First-principles data

| formula | space group | system | method | remark | result |
|---|---|---|---|---|---|
| Zn4OTe3 | P-43m | +3% biaxial strain in the (001) plane, other dimensions held | r2SCAN+SOC | - | D(E) averaged from about 0.2 eV below to about 0.2 eV above E_F 0.149 states/eV per atom; strain energy 16.44 meV per atom; average in-plane normal stress (+ tensile, − compressive) 3.535 GPa |
| Ti2Cr | Cmcm | -1.5% biaxial strain in the (001) plane | optB86b-vdW | - | D(E) averaged from about 0.2 eV below to about 0.2 eV above E_F 1.312 states/eV per atom |
| TiPt2Ni | P4/mmm | - | LDA | - | D(E) averaged from about 0.2 eV below to about 0.2 eV above E_F 0.334 states/eV per atom; average Fermi velocity 2.716 10⁵ m/s |
| ZnPdNiIn | F-43m | - | SOGGA11 | - | D(E) averaged from about 0.2 eV below to about 0.2 eV above E_F 0.521 states/eV per atom; average Fermi velocity 6.885 10⁵ m/s |
| Sc3VN4 | Cmmm | - | WC | - | D(E) averaged from about 0.2 eV below to about 0.2 eV above E_F 0.383 states/eV per atom; spin polarization near the Fermi level 46.42 %; largest local magnetic moment (spin contribution) 0.843 μ_B |
| TiNbMoN3 | Cm | - | BLYP | - | D(E) averaged from about 0.2 eV below to about 0.2 eV above E_F 0.200 states/eV per atom |
| Ag2InAuSn2 | P-4m2 | - | r2SCAN+rVV10 | - | D(E) averaged from about 0.2 eV below to about 0.2 eV above E_F 0.349 states/eV per atom |
| rutile CrO2 | P42/mnm | - | SOGGA | not the ground state | D(E) averaged from about 0.2 eV below to about 0.2 eV above E_F 0.717 states/eV per atom; largest local magnetic moment (spin contribution) 1.737 μ_B |
| L12 TiNi3 | - | - | BEEF-vdW | - | D(E) averaged from about 0.2 eV below to about 0.2 eV above E_F 0.669 states/eV per atom; average Fermi velocity 1.613 10⁵ m/s; Hill shear modulus 91.48 GPa; polycrystalline Young's modulus (Hill) 235.2 GPa; elastic modulus C11 271.9 GPa; elastic modulus C12 138.3 GPa |
| rock-salt zirconium nitride | - | - | rVV10 | - | D(E) averaged from about 0.2 eV below to about 0.2 eV above E_F 0.349 states/eV per atom; average Fermi velocity 9.806 10⁵ m/s |
| Pt2AgCu5 | P4/mmm | - | MS1 | - | D(E) averaged from about 0.2 eV below to about 0.2 eV above E_F 0.442 states/eV per atom |
| BaLa2Ru | R3m | - | LAK | - | D(E) averaged from about 0.2 eV below to about 0.2 eV above E_F 0.739 states/eV per atom; average Fermi velocity 2.940 10⁵ m/s |
| YLaPdCu | F-43m | on the lattice of YScPdCu | optB88-vdW | - | D(E) averaged from about 0.2 eV below to about 0.2 eV above E_F 0.787 states/eV per atom; average Fermi velocity 4.093 10⁵ m/s |
| HfGe | Cmcm | - | PBEsol | - | D(E) averaged from about 0.2 eV below to about 0.2 eV above E_F 0.314 states/eV per atom |
| Nb3Mo3RuRh | Pmm2 | - | r2SCAN+SOC | - | D(E) averaged from about 0.2 eV below to about 0.2 eV above E_F 0.976 states/eV per atom |
| Ga3Al2N3Sb2 | R3m | - | PBEsol | doubtful | D(E) averaged from about 0.2 eV below to about 0.2 eV above E_F 0.185 states/eV per atom |
| Nb2Mo3 | C2/m | - | rSCAN | - | D(E) averaged from about 0.2 eV below to about 0.2 eV above E_F 0.547 states/eV per atom |
| YNi4Ge | Cmmm | - | PBEsol | - | D(E) averaged from about 0.2 eV below to about 0.2 eV above E_F 0.655 states/eV per atom; Hill shear modulus 74.19 GPa; polycrystalline Young's modulus (Hill) 193.6 GPa; VRH Poisson's ratio 0.304; polycrystalline longitudinal elastic wave velocity v_l 5.705 km s⁻¹; v_t (polycrystal) 3.025 km s⁻¹ |
| PtPdTe4 | P-3m1 | - | PBEsol+SOC | doubtful: the average over energy may be far from the value at the Fermi level itself, and can even change the other way | D(E) averaged from about 0.2 eV below to about 0.2 eV above E_F 0.489 states/eV per atom |
| ordered Hf0.5Ti0.5Ge2 | Amm2 | +2.4% biaxial strain in the (001) plane, other dimensions held | HISS+SOC | - | D(E) averaged from about 0.2 eV below to about 0.2 eV above E_F 0.221 states/eV per atom; strain energy 18.92 meV per atom; average in-plane normal stress (+ tensile, − compressive) 7.113 GPa |
| ordered CaMgAu2Al0.5Ga0.5 | C222 | -1.5% biaxial strain in the (010) plane | SCAN | doubtful | D(E) averaged from about 0.2 eV below to about 0.2 eV above E_F 0.399 states/eV per atom |
| PtPdAgGa | P4mm | - | M06-SX | - | D(E) averaged from about 0.2 eV below to about 0.2 eV above E_F 0.192 states/eV per atom; average Fermi velocity 12.90 10⁵ m/s |
| V4AlMo3 | Fmmm | - | PBEsol | - | D(E) averaged from about 0.2 eV below to about 0.2 eV above E_F 0.757 states/eV per atom; Hill shear modulus 82.02 GPa; polycrystalline Young's modulus (Hill) 218.7 GPa; VRH Poisson's ratio 0.333; polycrystalline longitudinal elastic wave velocity v_l 6.543 km s⁻¹; v_t (polycrystal) 3.271 km s⁻¹ |
| YZrNi4Al2 | P-6m2 | - | HSE12s+SOC | - | D(E) averaged from about 0.2 eV below to about 0.2 eV above E_F 0.561 states/eV per atom |
| WAlO4 | Cmmm | -3% uniaxial strain along [001] | r2SCAN+SOC | - | D(E) averaged from about 0.2 eV below to about 0.2 eV above E_F 0.165 states/eV per atom |
| Nb2Al | I4/mmm | - | rev-vdW-DF2 | - | D(E) averaged from about 0.2 eV below to about 0.2 eV above E_F 1.058 states/eV per atom; average Fermi velocity 2.861 10⁵ m/s |
| ordered In2S0.5Se0.5 | C2/m | - | SCAN+rVV10 | - | D(E) averaged from about 0.2 eV below to about 0.2 eV above E_F 0.278 states/eV per atom |
| TiNbAlC | P-6m2 | - | PBEsol+SOC | - | D(E) averaged from about 0.2 eV below to about 0.2 eV above E_F 0.352 states/eV per atom |
| Y2ZrScP2 | Immm | +1.6% biaxial strain in the (001) plane | LDA | - | D(E) averaged from about 0.2 eV below to about 0.2 eV above E_F 1.088 states/eV per atom; strain energy 6.088 meV per atom; average in-plane normal stress (+ tensile, − compressive) 3.057 GPa |
| α-tungsten carbide | - | +4.5% shear strain between [0001] and [11-20] | r2SCAN | - | D(E) averaged from about 0.2 eV below to about 0.2 eV above E_F 0.137 states/eV per atom; strain energy 20.75 meV per atom; shear stress 14.10 GPa |
| Ta2ZrV2N5 | P3m1 | on the lattice of Ta2NbV2N5 | r2SCAN | - | D(E) averaged from about 0.2 eV below to about 0.2 eV above E_F 0.223 states/eV per atom |
| AlZr | P4/nmm | on the lattice of MgZr | LAK | doubtful: it relaxed to a cell whose proportions differ from the given one's by over 8% | D(E) averaged from about 0.2 eV below to about 0.2 eV above E_F 0.950 states/eV per atom; average Fermi velocity 3.008 10⁵ m/s |